Computed values

crystal, symmetry, functional, mean atomic volume [Å3/atom]
Lu1 O3 Sc1, P3m1, SevenNet-l3i5+D3(BJ) (machine-learned potential), 11.7